Relaxed structures from a DFT study of Mg on Hf's site next to W on Hf's site in HfO2 (P21/c)

They can include metastable forms and reference structures, such as a clean host or a free molecule. Learned potentials proposed many of the starting structures, and made any amorphous part.

A periodic cell (Hf46MgO96W), relaxed in HSE06:
144
Lattice="-4.2463 10.3485 -5.2284 4.2463 10.3485 5.2284 11.134 -5.1742 -5.2284" pbc="T T T"
Hf 7.769 7.511 -8.891
O 6.122 6.498 -8.032
O 6.673 3.914 -7.767
O 6.682 9.113 -7.72
O 8.52 1.742 -7.022
O 3.406 6.889 -7.042
O 8.494 6.893 -7.04
Hf 5.152 2.843 -6.761
Hf -0.015 7.973 -6.753
Hf 5.168 7.919 -6.745
Mg 7.361 5.335 -6.353
Hf 7.339 0.21 -6.319
Hf 2.223 5.396 -6.315
Hf 2.241 10.562 -6.317
Hf 7.342 10.559 -6.311
O 9.05 -0.875 -6.024
O 3.933 4.307 -6.031
O -1.201 9.454 -6.014
O 3.941 9.46 -6.021
O 9.063 9.496 -6.034
O 9.147 4.359 -5.894
O 10.899 -3.855 -5.372
O 0.653 11.682 -5.353
O 5.765 1.311 -5.346
O 10.917 1.362 -5.34
O 10.854 6.446 -5.326
O 0.643 6.506 -5.343
O 5.858 6.507 -5.283
O 5.768 11.686 -5.34
O 10.886 11.68 -5.338
O 6.239 3.801 -5.104
O 1.122 9.022 -5.098
O 6.258 9.032 -5.108
O -2.16 11.231 -4.451
O 8.103 0.921 -4.45
O 2.976 6.068 -4.441
O 2.974 11.246 -4.449
O 8.085 11.217 -4.421
O 8.301 6.007 -4.269
W 9.728 4.921 -4.156
Hf 4.72 4.972 -4.175
Hf 9.795 -0.223 -4.13
Hf -0.457 10.138 -4.141
Hf 4.669 10.127 -4.149
Hf 9.806 10.128 -4.147
Hf 9.815 15.324 -4.119
Hf 6.845 2.354 -3.74
Hf 12.04 2.364 -3.689
Hf 1.78 7.538 -3.698
Hf 12.023 7.536 -3.721
Hf 6.877 7.558 -3.702
Hf 1.768 12.73 -3.704
Hf 6.918 12.72 -3.683
Hf 12.008 12.754 -3.687
O 8.668 3.547 -3.471
O 8.597 -1.676 -3.397
O 3.502 3.477 -3.414
O 8.622 8.609 -3.437
O -1.647 8.668 -3.37
O 3.482 8.652 -3.393
O -1.646 13.814 -3.412
O 3.49 13.821 -3.415
O 8.599 13.831 -3.408
O 10.443 6.313 -2.838
O 5.336 1.259 -2.746
O 10.445 1.276 -2.729
O 0.195 6.435 -2.723
O 5.327 6.426 -2.712
O 0.207 11.602 -2.73
O 5.334 11.594 -2.726
O 10.471 11.583 -2.724
O 5.337 16.781 -2.744
O 5.794 -1.251 -2.491
O 0.672 3.917 -2.496
O 5.831 3.917 -2.506
O 10.86 3.944 -2.549
O 0.677 9.085 -2.459
O 5.823 9.069 -2.515
O 10.919 9.055 -2.496
O 0.677 14.264 -2.507
O 5.803 14.267 -2.503
O 7.663 1.73 -1.857
O 2.534 1.703 -1.835
O 12.75 1.736 -1.807
O 2.52 6.871 -1.815
O 7.634 6.884 -1.821
O 12.734 6.891 -1.827
O 2.526 12.048 -1.83
O 7.661 12.059 -1.814
O 2.518 17.216 -1.824
Hf -0.897 2.8 -1.526
Hf 4.233 2.812 -1.536
Hf 9.374 2.78 -1.493
Hf -0.894 7.973 -1.521
Hf 4.231 7.968 -1.522
Hf 9.335 7.981 -1.53
Hf -0.967 13.109 -1.542
Hf 4.236 13.157 -1.53
Hf 1.336 0.221 -1.095
Hf 1.332 5.379 -1.078
Hf 6.456 5.387 -1.083
Hf 11.599 5.38 -1.085
Hf 1.338 10.578 -1.089
Hf 6.465 10.576 -1.097
Hf 1.32 15.729 -1.083
O 3.046 4.29 -0.789
O 8.179 4.287 -0.815
O 13.292 4.293 -0.797
O 3.026 9.449 -0.782
O 8.173 9.456 -0.803
O 3.038 14.636 -0.791
O 10.014 6.503 -0.161
O 4.888 6.504 -0.103
O 4.894 11.681 -0.124
O 0.221 3.845 0.12
O 5.366 3.848 0.109
O 10.496 3.835 0.102
O 5.362 9.018 0.104
O 10.489 9.021 0.119
O 0.23 14.168 0.114
O 5.362 14.197 0.114
O 0.241 19.369 0.094
O 0.186 9.078 0.211
O 2.079 6.051 0.808
O 7.214 6.054 0.789
O 12.313 6.052 0.787
O 7.207 11.224 0.786
O 2.095 11.25 0.774
O 2.072 16.41 0.804
Hf 3.793 4.948 1.101
Hf 8.925 4.962 1.078
Hf 3.801 10.136 1.081
Hf 8.915 10.123 1.088
Hf 3.778 15.311 1.086
Hf 6.016 7.54 1.53
Hf 11.164 7.553 1.531
Hf 6.034 12.731 1.521
O 7.727 8.638 1.819
O 2.597 8.659 1.828
O 2.597 13.814 1.819
O 4.438 6.434 2.507
O 4.452 11.612 2.487
O 4.925 9.093 2.718
Hf 3.358 7.985 3.708

A periodic cell (Hf46MgO96W, charge -1, net moment 1 μB), relaxed in HSE06:
144
Lattice="-4.2463 10.3485 -5.2284 4.2463 10.3485 5.2284 11.134 -5.1742 -5.2284" pbc="T T T"
Hf 7.77 7.507 -8.891
O 6.115 6.509 -8.047
O 6.668 3.917 -7.767
O 6.684 9.113 -7.721
O 8.499 6.885 -7.052
O 8.524 1.712 -7.045
O 3.402 6.886 -7.039
Hf 5.152 2.847 -6.761
Hf -0.015 7.974 -6.753
Hf 5.171 7.915 -6.744
Hf 7.34 0.212 -6.321
Mg 7.392 5.326 -6.295
Hf 2.218 5.396 -6.311
Hf 2.244 10.563 -6.316
Hf 7.339 10.566 -6.315
O 9.051 -0.885 -6.018
O 3.921 4.302 -6.028
O -1.2 9.456 -6.017
O 3.943 9.456 -6.02
O 9.058 9.491 -6.028
O 9.099 4.279 -5.912
O 10.906 -3.855 -5.376
O 5.773 1.313 -5.351
O 0.655 11.68 -5.351
O 10.911 1.352 -5.342
O 0.638 6.506 -5.341
O 5.831 6.503 -5.294
O 10.866 6.457 -5.321
O 5.77 11.684 -5.346
O 10.888 11.686 -5.342
O 6.224 3.801 -5.1
O 1.121 9.019 -5.102
O 6.266 9.025 -5.11
O -2.155 11.231 -4.454
O 8.103 0.906 -4.448
O 2.969 6.064 -4.438
O 2.972 11.237 -4.441
O 8.091 11.237 -4.434
O 8.294 6.078 -4.318
W 9.743 4.928 -4.178
Hf 4.72 4.975 -4.175
Hf 9.799 -0.226 -4.13
Hf -0.455 10.133 -4.139
Hf 4.679 10.122 -4.15
Hf 9.805 10.134 -4.143
Hf 9.811 15.327 -4.122
Hf 6.879 2.369 -3.738
Hf 12.032 2.376 -3.698
Hf 1.776 7.537 -3.695
Hf 6.915 7.533 -3.717
Hf 12.005 7.523 -3.706
Hf 1.768 12.724 -3.699
Hf 6.914 12.723 -3.691
Hf 12.005 12.755 -3.688
O 8.594 -1.675 -3.393
O 3.499 3.48 -3.411
O 8.672 3.499 -3.447
O 3.484 8.648 -3.399
O -1.646 8.66 -3.383
O 8.61 8.66 -3.408
O -1.647 13.818 -3.41
O 3.486 13.817 -3.413
O 8.59 13.844 -3.405
O 5.343 1.263 -2.745
O 10.454 1.274 -2.732
O 0.206 6.421 -2.728
O 5.335 6.43 -2.718
O 10.423 6.408 -2.75
O 0.205 11.599 -2.727
O 5.334 11.601 -2.732
O 10.46 11.596 -2.729
O 5.331 16.782 -2.73
O 5.795 -1.25 -2.49
O 0.676 3.912 -2.495
O 5.829 3.922 -2.501
O 10.89 3.953 -2.549
O 0.678 9.084 -2.474
O 5.818 9.081 -2.512
O 10.93 9.078 -2.495
O 0.674 14.261 -2.503
O 5.797 14.27 -2.501
O 2.538 1.703 -1.834
O 7.662 1.724 -1.841
O 12.758 1.731 -1.816
O 2.525 6.873 -1.815
O 7.632 6.894 -1.809
O 12.76 6.879 -1.827
O 2.522 12.048 -1.825
O 7.66 12.06 -1.821
O 2.516 17.22 -1.821
Hf -0.894 2.801 -1.528
Hf 4.241 2.811 -1.538
Hf 9.37 2.803 -1.516
Hf -0.909 7.984 -1.512
Hf 4.24 7.974 -1.53
Hf 9.354 7.969 -1.533
Hf -0.968 13.108 -1.537
Hf 4.232 13.152 -1.53
Hf 1.338 0.221 -1.097
Hf 1.332 5.383 -1.08
Hf 6.458 5.393 -1.085
Hf 11.58 5.394 -1.093
Hf 1.329 10.568 -1.081
Hf 6.475 10.572 -1.1
Hf 1.317 15.728 -1.082
O 3.047 4.29 -0.79
O 8.174 4.293 -0.803
O 13.287 4.295 -0.799
O 3.037 9.457 -0.79
O 8.175 9.464 -0.792
O 3.038 14.637 -0.795
O 4.889 6.506 -0.108
O 10.005 6.503 -0.123
O 4.898 11.68 -0.127
O 0.227 3.844 0.12
O 5.365 3.846 0.112
O 10.492 3.841 0.101
O 5.366 9.018 0.106
O 10.492 9.015 0.119
O 0.227 14.171 0.12
O 5.357 14.196 0.115
O 0.24 19.373 0.093
O 0.212 9.06 0.167
O 2.081 6.056 0.802
O 7.208 6.052 0.799
O 12.315 6.06 0.783
O 2.096 11.247 0.779
O 7.211 11.23 0.788
O 2.07 16.409 0.797
Hf 3.791 4.948 1.099
Hf 8.923 4.963 1.084
Hf 3.801 10.138 1.077
Hf 8.921 10.129 1.084
Hf 3.773 15.307 1.09
Hf 6.016 7.543 1.53
Hf 11.162 7.552 1.537
Hf 6.036 12.732 1.521
O 7.729 8.641 1.821
O 2.606 8.653 1.819
O 2.594 13.814 1.823
O 4.441 6.431 2.503
O 4.459 11.609 2.484
O 4.926 9.094 2.718
Hf 3.351 7.991 3.705

A periodic cell (Hf46MgO96W, charge -2, net moment 2 μB), relaxed in HSE06:
144
Lattice="-4.2463 10.3485 -5.2284 4.2463 10.3485 5.2284 11.134 -5.1742 -5.2284" pbc="T T T"
Hf 7.769 7.502 -8.887
O 6.106 6.516 -8.06
O 6.666 3.917 -7.763
O 6.684 9.112 -7.724
O 8.498 6.885 -7.052
O 8.526 1.704 -7.046
O 3.391 6.885 -7.038
Hf 5.151 2.845 -6.758
Hf -0.015 7.973 -6.756
Hf 5.167 7.913 -6.745
Hf 7.341 0.215 -6.318
Hf 2.214 5.393 -6.31
Hf 2.239 10.557 -6.312
Hf 7.332 10.57 -6.317
Mg 7.421 5.318 -6.22
O 9.052 -0.891 -6.019
O 3.908 4.292 -6.027
O -1.199 9.457 -6.019
O 3.941 9.452 -6.019
O 9.059 9.492 -6.027
O 9.117 4.258 -5.923
O 10.91 -3.859 -5.377
O 5.771 1.308 -5.358
O 10.898 1.334 -5.339
O 0.633 6.505 -5.342
O 5.768 6.502 -5.31
O 10.879 6.482 -5.321
O 0.651 11.677 -5.344
O 5.768 11.681 -5.349
O 10.889 11.69 -5.342
O 6.208 3.796 -5.099
O 1.119 9.011 -5.109
O 6.272 9.016 -5.116
O -2.155 11.227 -4.451
O 8.089 0.879 -4.44
O 2.955 6.05 -4.433
O 2.964 11.221 -4.426
O 8.091 11.24 -4.435
O 8.181 6.043 -4.332
Hf 4.717 4.973 -4.175
W 9.808 4.954 -4.185
Hf 4.689 10.116 -4.152
Hf 9.797 -0.228 -4.131
Hf -0.454 10.128 -4.138
Hf 9.802 10.133 -4.139
Hf 9.812 15.325 -4.118
Hf 6.913 2.39 -3.72
Hf 12.019 2.383 -3.709
Hf 1.775 7.535 -3.695
Hf 6.939 7.489 -3.737
Hf 12.007 7.525 -3.699
Hf 1.768 12.718 -3.695
Hf 6.908 12.724 -3.701
Hf 12.006 12.757 -3.681
O 8.589 -1.681 -3.396
O 3.492 3.476 -3.409
O 8.614 3.469 -3.401
O 3.488 8.636 -3.409
O -1.641 8.651 -3.389
O 8.618 8.656 -3.406
O -1.647 13.818 -3.411
O 3.483 13.814 -3.412
O 8.586 13.845 -3.407
O 5.338 1.261 -2.735
O 10.455 1.268 -2.734
O 0.214 6.413 -2.729
O 5.334 6.427 -2.718
O 10.447 6.437 -2.711
O 0.203 11.596 -2.724
O 5.33 11.61 -2.737
O 10.456 11.6 -2.731
O 5.323 16.781 -2.727
O 10.918 3.948 -2.553
O 5.796 -1.252 -2.493
O 0.679 3.909 -2.495
O 5.809 3.923 -2.49
O 0.683 9.087 -2.498
O 5.807 9.099 -2.506
O 10.937 9.088 -2.493
O 0.671 14.26 -2.499
O 5.795 14.272 -2.504
O 2.533 1.701 -1.831
O 7.652 1.709 -1.813
O 12.762 1.727 -1.818
O 2.525 6.88 -1.811
O 7.626 6.907 -1.79
O 12.78 6.871 -1.825
O 2.521 12.056 -1.82
O 7.655 12.061 -1.826
O 2.513 17.224 -1.817
Hf -0.889 2.8 -1.525
Hf 4.243 2.806 -1.538
Hf 9.35 2.822 -1.55
Hf -0.904 7.994 -1.5
Hf 4.25 7.977 -1.537
Hf 9.356 7.968 -1.531
Hf -0.97 13.11 -1.532
Hf 4.23 13.15 -1.531
Hf 1.338 0.218 -1.096
Hf 1.332 5.385 -1.079
Hf 6.458 5.395 -1.088
Hf 11.578 5.395 -1.094
Hf 1.328 10.556 -1.08
Hf 6.476 10.571 -1.104
Hf 1.314 15.729 -1.08
O 3.047 4.29 -0.791
O 8.164 4.297 -0.785
O 13.292 4.296 -0.8
O 3.061 9.475 -0.806
O 8.179 9.474 -0.795
O 3.039 14.642 -0.797
O 4.889 6.506 -0.109
O 10 6.501 -0.11
O 4.901 11.681 -0.128
O 0.23 3.838 0.12
O 5.362 3.842 0.118
O 10.489 3.845 0.095
O 0.306 9.026 0.113
O 5.372 9.016 0.111
O 10.49 9.008 0.118
O 0.23 14.182 0.126
O 5.352 14.193 0.115
O 0.242 19.373 0.096
O 7.202 6.049 0.807
O 2.078 6.054 0.801
O 12.314 6.058 0.784
O 2.099 11.244 0.782
O 7.211 11.229 0.791
O 2.069 16.408 0.798
Hf 3.788 4.947 1.098
Hf 8.921 4.961 1.085
Hf 3.801 10.135 1.075
Hf 8.929 10.14 1.083
Hf 3.774 15.309 1.091
Hf 6.017 7.543 1.53
Hf 11.158 7.549 1.537
Hf 6.036 12.73 1.521
O 2.617 8.644 1.812
O 7.731 8.642 1.818
O 2.599 13.815 1.823
O 4.443 6.428 2.503
O 4.461 11.605 2.481
O 4.929 9.092 2.722
Hf 3.346 7.989 3.704

A periodic cell (Hf46MgO96W), relaxed in DD-r2SCAN (22% exact exchange):
144
Lattice="-4.2408 10.328 -5.2028 4.2408 10.328 5.2028 11.0645 -5.164 -5.2028" pbc="T T T"
Hf 7.701 7.499 -8.845
O 6.063 6.482 -7.985
O 6.622 3.911 -7.731
O 6.631 9.098 -7.687
O 8.442 1.76 -6.97
O 3.353 6.896 -6.989
O 8.415 6.895 -6.982
Hf 5.109 2.835 -6.727
Hf 5.122 7.902 -6.71
Hf -0.034 7.955 -6.719
Hf 7.282 0.209 -6.288
Mg 7.301 5.323 -6.317
Hf 2.191 5.382 -6.284
Hf 2.208 10.539 -6.286
Hf 7.285 10.537 -6.28
O 9.003 -0.852 -6.013
O 3.908 4.318 -6.019
O -1.201 9.455 -6.001
O 3.916 9.461 -6.007
O 9.016 9.5 -6.024
O 9.092 4.367 -5.875
O 10.823 -3.845 -5.339
O 5.714 1.313 -5.315
O 10.84 1.36 -5.308
O 10.773 6.431 -5.288
O 0.616 6.495 -5.31
O 5.806 6.496 -5.254
O 0.626 11.661 -5.32
O 5.717 11.665 -5.307
O 10.81 11.659 -5.306
O 6.203 3.797 -5.085
O 1.107 9.003 -5.078
O 6.217 9.013 -5.087
O 8.038 0.902 -4.412
O 2.935 6.037 -4.402
O -2.176 11.191 -4.412
O 2.931 11.205 -4.409
O 8.016 11.174 -4.38
Hf 4.686 4.966 -4.155
O 8.227 5.974 -4.228
Hf 9.737 -0.218 -4.11
W 9.668 4.915 -4.135
Hf -0.465 10.122 -4.119
Hf 4.634 10.111 -4.127
Hf 9.746 10.113 -4.126
Hf 9.756 15.297 -4.097
Hf 6.801 2.355 -3.721
Hf 11.968 2.363 -3.671
Hf 1.758 7.526 -3.679
Hf 6.832 7.547 -3.686
Hf 11.951 7.526 -3.701
Hf 1.745 12.709 -3.683
Hf 6.871 12.698 -3.665
Hf 11.936 12.733 -3.669
O 8.627 3.52 -3.468
O 8.556 -1.69 -3.397
O 3.487 3.452 -3.414
O -1.637 8.634 -3.368
O 3.468 8.616 -3.392
O 8.585 8.571 -3.44
O -1.635 13.765 -3.409
O 3.475 13.775 -3.414
O 8.562 13.783 -3.411
O 10.372 6.304 -2.813
O 5.296 1.256 -2.726
O 10.379 1.274 -2.711
O 0.179 6.42 -2.704
O 5.287 6.413 -2.695
O 0.19 11.578 -2.707
O 5.292 11.57 -2.707
O 10.403 11.561 -2.706
O 5.294 16.747 -2.723
O 5.764 -1.245 -2.484
O 0.666 3.912 -2.488
O 5.8 3.913 -2.498
O 10.804 3.943 -2.544
O 10.863 9.043 -2.489
O 0.672 9.07 -2.453
O 5.792 9.055 -2.507
O 0.671 14.239 -2.497
O 5.772 14.242 -2.495
O 2.502 1.719 -1.809
O 7.607 1.744 -1.831
O 12.665 1.757 -1.778
O 2.488 6.877 -1.787
O 7.577 6.892 -1.794
O 12.65 6.899 -1.799
O 2.492 12.045 -1.801
O 7.603 12.056 -1.788
O 2.486 17.202 -1.797
Hf -0.897 2.792 -1.517
Hf 4.209 2.804 -1.527
Hf 9.323 2.774 -1.486
Hf -0.896 7.956 -1.511
Hf 4.207 7.95 -1.513
Hf 9.288 7.962 -1.523
Hf -0.968 13.079 -1.531
Hf 4.211 13.128 -1.521
Hf 1.324 0.218 -1.089
Hf 1.319 5.365 -1.072
Hf 6.419 5.375 -1.077
Hf 11.536 5.368 -1.078
Hf 1.324 10.553 -1.081
Hf 6.429 10.552 -1.091
Hf 1.307 15.695 -1.077
O 3.04 4.3 -0.8
O 8.149 4.299 -0.826
O 13.239 4.308 -0.812
O 3.023 9.452 -0.795
O 8.145 9.458 -0.817
O 3.033 14.627 -0.803
O 9.957 6.494 -0.152
O 4.856 6.493 -0.097
O 4.862 11.661 -0.117
O 0.226 3.834 0.117
O 5.345 3.838 0.105
O 10.451 3.827 0.096
O 5.342 8.999 0.099
O 10.444 9.002 0.113
O 0.233 14.135 0.108
O 5.341 14.168 0.109
O 0.245 19.329 0.089
O 0.192 9.056 0.201
O 2.055 6.018 0.824
O 7.166 6.023 0.804
O 12.241 6.021 0.802
O 2.07 11.207 0.791
O 7.159 11.184 0.799
O 2.048 16.359 0.819
Hf 3.778 4.94 1.098
Hf 8.885 4.956 1.074
Hf 3.787 10.12 1.077
Hf 8.876 10.108 1.083
Hf 3.764 15.284 1.083
Hf 5.988 7.529 1.522
Hf 11.111 7.542 1.524
Hf 6.007 12.71 1.514
O 2.603 8.621 1.8
O 7.708 8.602 1.793
O 2.602 13.767 1.794
O 4.416 6.42 2.5
O 4.429 11.587 2.481
O 4.914 9.078 2.7
Hf 3.352 7.966 3.691

A periodic cell (Hf46MgO96W, charge -1, net moment 1 μB), relaxed in DD-r2SCAN (22% exact exchange):
144
Lattice="-4.2408 10.328 -5.2028 4.2408 10.328 5.2028 11.0645 -5.164 -5.2028" pbc="T T T"
Hf 7.702 7.494 -8.845
O 6.056 6.49 -7.997
O 6.617 3.912 -7.732
O 6.633 9.096 -7.687
O 8.447 1.725 -6.995
O 3.35 6.892 -6.986
O 8.421 6.887 -6.997
Hf 5.108 2.839 -6.726
Hf 5.124 7.899 -6.709
Hf -0.035 7.955 -6.718
Hf 7.282 0.209 -6.29
Mg 7.329 5.314 -6.265
Hf 2.185 5.382 -6.279
Hf 2.21 10.539 -6.285
Hf 7.281 10.542 -6.283
O 9.002 -0.863 -6.005
O 3.896 4.312 -6.015
O -1.2 9.457 -6.004
O 3.916 9.457 -6.005
O 9.009 9.492 -6.016
O 9.039 4.283 -5.898
O 10.829 -3.846 -5.342
O 5.721 1.314 -5.319
O 10.833 1.351 -5.309
O 10.788 6.446 -5.289
O 0.611 6.495 -5.308
O 5.779 6.493 -5.264
O 0.627 11.659 -5.318
O 5.717 11.663 -5.313
O 10.811 11.665 -5.31
O 6.186 3.796 -5.08
O 1.106 8.999 -5.082
O 6.224 9.006 -5.088
O 8.036 0.887 -4.41
O 2.927 6.033 -4.399
O -2.172 11.191 -4.416
O 2.928 11.196 -4.401
O 8.022 11.195 -4.394
O 8.224 6.051 -4.283
W 9.68 4.921 -4.16
Hf 4.685 4.968 -4.154
Hf 9.739 -0.221 -4.109
Hf -0.464 10.116 -4.118
Hf 4.643 10.107 -4.128
Hf 9.744 10.118 -4.121
Hf 9.751 15.299 -4.1
Hf 6.833 2.369 -3.718
Hf 11.958 2.375 -3.679
Hf 1.752 7.525 -3.676
Hf 6.865 7.524 -3.699
Hf 11.933 7.513 -3.686
Hf 1.745 12.703 -3.68
Hf 6.866 12.701 -3.672
Hf 11.932 12.733 -3.67
O 8.553 -1.689 -3.393
O 3.484 3.455 -3.41
O 8.629 3.472 -3.443
O -1.636 8.624 -3.383
O 3.468 8.612 -3.397
O 8.57 8.622 -3.408
O -1.637 13.77 -3.408
O 3.471 13.771 -3.411
O 8.551 13.795 -3.406
O 5.301 1.26 -2.725
O 10.387 1.268 -2.712
O 0.188 6.407 -2.708
O 5.294 6.415 -2.7
O 10.356 6.394 -2.729
O 0.188 11.574 -2.706
O 5.291 11.576 -2.712
O 10.392 11.572 -2.71
O 5.289 16.746 -2.71
O 5.764 -1.245 -2.483
O 0.669 3.906 -2.487
O 5.798 3.917 -2.493
O 10.835 3.946 -2.539
O 0.671 9.068 -2.466
O 5.786 9.066 -2.503
O 10.874 9.064 -2.487
O 0.667 14.235 -2.494
O 5.767 14.244 -2.493
O 2.505 1.718 -1.808
O 7.605 1.738 -1.815
O 12.674 1.749 -1.788
O 2.492 6.879 -1.787
O 7.575 6.899 -1.783
O 12.676 6.886 -1.799
O 2.489 12.043 -1.797
O 7.602 12.056 -1.794
O 2.483 17.205 -1.795
Hf -0.895 2.792 -1.518
Hf 4.216 2.803 -1.529
Hf 9.319 2.795 -1.507
Hf -0.911 7.966 -1.504
Hf 4.215 7.955 -1.521
Hf 9.304 7.95 -1.524
Hf -0.969 13.079 -1.526
Hf 4.207 13.123 -1.521
Hf 1.325 0.218 -1.091
Hf 1.318 5.369 -1.074
Hf 6.42 5.379 -1.078
Hf 11.517 5.38 -1.087
Hf 1.316 10.544 -1.074
Hf 6.437 10.548 -1.093
Hf 1.303 15.694 -1.076
O 3.041 4.3 -0.801
O 8.142 4.303 -0.813
O 13.233 4.307 -0.813
O 3.031 9.458 -0.802
O 8.145 9.465 -0.805
O 3.032 14.627 -0.806
O 4.856 6.495 -0.101
O 9.948 6.493 -0.115
O 4.866 11.659 -0.119
O 0.231 3.833 0.117
O 5.344 3.836 0.109
O 10.445 3.832 0.098
O 5.345 8.999 0.102
O 10.446 8.995 0.114
O 0.229 14.141 0.115
O 5.336 14.166 0.111
O 0.244 19.333 0.088
O 0.214 9.039 0.161
O 2.056 6.024 0.818
O 7.16 6.021 0.812
O 12.242 6.028 0.799
O 2.072 11.204 0.795
O 7.162 11.188 0.803
O 2.046 16.358 0.811
Hf 3.774 4.941 1.096
Hf 8.882 4.956 1.081
Hf 3.786 10.121 1.074
Hf 8.881 10.113 1.08
Hf 3.757 15.281 1.086
Hf 5.988 7.531 1.523
Hf 11.108 7.54 1.529
Hf 6.008 12.71 1.514
O 2.611 8.616 1.793
O 7.708 8.605 1.795
O 2.598 13.769 1.798
O 4.418 6.417 2.497
O 4.436 11.585 2.478
O 4.914 9.078 2.701
Hf 3.345 7.972 3.688

A periodic cell (Hf46MgO96W, charge -2, net moment 2 μB), relaxed in DD-r2SCAN (22% exact exchange):
144
Lattice="-4.2408 10.328 -5.2028 4.2408 10.328 5.2028 11.0645 -5.164 -5.2028" pbc="T T T"
Hf 7.702 7.49 -8.842
O 6.048 6.499 -8.011
O 6.617 3.913 -7.727
O 6.633 9.096 -7.691
O 8.451 1.718 -6.996
O 3.339 6.892 -6.987
O 8.422 6.887 -6.999
Hf 5.108 2.838 -6.724
Hf 5.12 7.898 -6.71
Hf -0.034 7.956 -6.722
Hf 7.284 0.213 -6.287
Hf 2.182 5.381 -6.278
Hf 2.206 10.534 -6.281
Hf 7.276 10.546 -6.286
Mg 7.36 5.307 -6.19
O 9.004 -0.868 -6.007
O 3.883 4.304 -6.014
O -1.197 9.46 -6.007
O 3.915 9.453 -6.005
O 9.01 9.494 -6.015
O 9.059 4.264 -5.909
O 10.834 -3.848 -5.344
O 5.72 1.31 -5.326
O 10.822 1.335 -5.307
O 0.607 6.496 -5.31
O 5.716 6.494 -5.28
O 10.807 6.476 -5.292
O 0.625 11.657 -5.313
O 5.717 11.661 -5.317
O 10.814 11.67 -5.31
O 6.169 3.791 -5.079
O 1.104 8.993 -5.089
O 6.23 8.999 -5.095
O 8.022 0.861 -4.401
O 2.914 6.02 -4.393
O -2.17 11.188 -4.414
O 2.922 11.181 -4.387
O 8.023 11.199 -4.396
O 8.108 6.016 -4.296
W 9.745 4.946 -4.165
Hf 4.683 4.967 -4.154
Hf 9.738 -0.223 -4.11
Hf -0.462 10.113 -4.117
Hf 4.654 10.101 -4.13
Hf 9.743 10.118 -4.118
Hf 9.754 15.298 -4.096
Hf 6.864 2.39 -3.702
Hf 11.948 2.382 -3.69
Hf 1.753 7.525 -3.676
Hf 6.889 7.481 -3.718
Hf 11.936 7.516 -3.681
Hf 1.746 12.698 -3.677
Hf 6.861 12.703 -3.682
Hf 11.935 12.736 -3.664
O 8.549 -1.695 -3.397
O 8.572 3.445 -3.397
O 3.477 3.452 -3.409
O -1.63 8.617 -3.389
O 3.473 8.601 -3.407
O 8.578 8.621 -3.406
O -1.636 13.771 -3.41
O 3.469 13.769 -3.411
O 8.549 13.798 -3.408
O 5.296 1.257 -2.716
O 10.389 1.264 -2.715
O 0.197 6.401 -2.71
O 5.293 6.414 -2.7
O 10.382 6.423 -2.695
O 0.187 11.573 -2.706
O 5.288 11.586 -2.718
O 10.39 11.577 -2.712
O 5.282 16.747 -2.708
O 5.766 -1.247 -2.486
O 0.674 3.905 -2.487
O 5.778 3.917 -2.483
O 10.862 3.941 -2.541
O 0.678 9.073 -2.49
O 5.777 9.083 -2.499
O 10.881 9.074 -2.486
O 0.666 14.235 -2.49
O 5.765 14.246 -2.495
O 2.501 1.719 -1.805
O 7.594 1.725 -1.787
O 12.68 1.745 -1.79
O 2.492 6.886 -1.784
O 7.569 6.913 -1.764
O 12.697 6.88 -1.798
O 2.489 12.053 -1.793
O 7.598 12.057 -1.8
O 2.481 17.211 -1.792
Hf -0.888 2.793 -1.517
Hf 4.218 2.799 -1.529
Hf 9.3 2.813 -1.54
Hf -0.904 7.977 -1.492
Hf 4.225 7.959 -1.528
Hf 9.306 7.95 -1.523
Hf -0.969 13.082 -1.522
Hf 4.206 13.122 -1.522
Hf 1.325 0.216 -1.09
Hf 1.319 5.372 -1.073
Hf 6.421 5.382 -1.083
Hf 11.516 5.382 -1.089
Hf 1.316 10.535 -1.075
Hf 6.439 10.548 -1.099
Hf 1.302 15.696 -1.074
O 3.042 4.301 -0.803
O 8.134 4.308 -0.796
O 13.238 4.309 -0.813
O 3.056 9.477 -0.818
O 8.15 9.476 -0.808
O 3.034 14.633 -0.809
O 4.857 6.496 -0.103
O 9.944 6.492 -0.105
O 4.869 11.661 -0.121
O 0.235 3.829 0.116
O 5.341 3.834 0.113
O 10.443 3.837 0.092
O 0.307 9.006 0.108
O 5.352 8.997 0.106
O 10.444 8.99 0.112
O 0.234 14.155 0.121
O 5.332 14.165 0.11
O 0.247 19.335 0.092
O 2.056 6.024 0.816
O 7.154 6.019 0.821
O 12.242 6.028 0.798
O 2.077 11.204 0.797
O 7.163 11.188 0.805
O 2.048 16.359 0.811
Hf 3.773 4.941 1.094
Hf 8.881 4.955 1.081
Hf 3.786 10.119 1.071
Hf 8.889 10.124 1.078
Hf 3.759 15.284 1.087
Hf 5.99 7.533 1.522
Hf 11.105 7.538 1.528
Hf 6.008 12.709 1.513
O 2.622 8.608 1.787
O 7.711 8.607 1.792
O 2.604 13.771 1.798
O 4.421 6.415 2.496
O 4.438 11.582 2.475
O 4.918 9.078 2.704
Hf 3.341 7.971 3.686
